Al vacancy close to the Al0.25Ga0.75N(0001)/Al2O3 interface, 3.4 Å into the Al0.25Ga0.75N from interface 1, the Ga face, (0001), of Al0.25Ga0.75N against Al2O3, at a site bonded to 4 N; TASK (remark: one site in one model; shallow levels aren't counted; the defect moves or rebonds away from this site); stable charge with the Fermi level at the VBM of Al0.25Ga0.75N 3 e; stable charge with the Fermi level at the CBM of Al0.25Ga0.75N -3 e